Simulation summary

Calculations on substitutional B on the Ge site with added H near the GeO2/Ge(001) interface (at a depth of 3.6 Å in the Ge from interface 1) with HSE06 (remark: one site in one model) yield a total spin moment in charge state -2 of 0.00 μ_B.
With RPBE-D3(0) on r2SCAN+rVV10 geometries, we obtain for a single Br atom on free-standing monolayer 1H-MoS2 with O substituting one S in the top layer (as landed from underneath) a net spin moment of 1 μ_B.